First-principles data

Within r2SCAN+rVV10, from the Fermi surface, HLa (#131) is found to have a mean plasma frequency of 3.78 eV.